Calculated properties

We ran SOGGA on a neutral Hg interstitial in Ca2HgBr6 (C2/m) (27-atom cell, from the pure elements) (remark: doubtful: it includes the strain energy of another functional's geometry) and found that its E_f is 0.80 eV.

When the (11-20) surface of Li3AcBi2 (P-3m1) (4.8 Å film) is calculated with HSE06, the calculated electronic band gap is 1.20 eV.

We ran PBEsol+U on CaCoAsO4F (C2/c) and found that its maximum site-projected spin moment is 2.751 μ_B.

When neutral V_Ru in PuRu2 (Fd-3m) (24-atom cell, Ru-rich) is calculated with GGA-PBEsol, the E_f is 1.41 eV.

When the (11-20) surface of Pb3Se2Te (P-3m1) (6.6 Å film) is calculated with r²SCAN (remark: doubtful: the gap is so narrow that the bands may be crossed or inverted), the calculated minimum direct band gap is 0.222 eV.

When a neutral O interstitial in V6Ge2P (P31m) (27-atom cell) is calculated with r²SCAN, the maximum host-atom displacement is 0.249 angstrom.

When the (010) surface of Ti5In (Amm2) (8.8 Å film) is calculated with HSE06, the WF is 3.32 eV.

When neutral V_S in a sheet of TaSSe (36-atom cell, from the pure elements) is calculated with r²SCAN (remark: doubtful), the E_f is 1.99 eV.

We ran r²SCAN on C_N (next to 2 Mg and 4 Zr) in MgZr4N5 (I4/m) (1 in 15) and found that its D(E) averaged from about 0.4 eV below to about 0.4 eV above EF is 0.217 states/eV per atom.

When Mg2GaGe (P21/m) is calculated with r2SCAN+SOC, the calculated electronic band gap is 0.00 eV.

We ran GGA-PBEsol on the (11-20) surface of CrIr2Pd (R-3m) (5.4 Å film) and found that its WF is 5.04 eV.

When the (111) surface of L12 CrPt3 (Pm-3m) (4.5 Å film) is calculated with GGA-PBEsol, the mean NN distance is 2.602 angstrom, the slab thickness d between the centres of the outermost atoms is 2.284 angstrom and the minimum interatomic distance is 2.602 angstrom.

We ran r2SCAN+SOC on Sn_In (14-fold site) in SrCaLa2In4 (R-3m) (1 in 16) and found that its D(E) averaged from about 0.4 eV below to about 0.4 eV above EF is 0.606 states/eV per atom.

We ran HSE06 on the (11-20) surface of InGa2AlO6 (R-3) (5.2 Å film) and found that its electron affinity is 4.41 eV.

When NaCd2InS4 (I-42m) is calculated with GGA-PBEsol, the E_f is -0.75 eV/atom.

When the (110) surface of CoPt4Ni (P4/mmm) (7.7 Å film) is calculated with HSE06 (remark: doubtful: the cells may be in different spin or electronic states, so their differences needn't come from the stated change), the net magnetic moment μ is 0.81 μ_B/atom.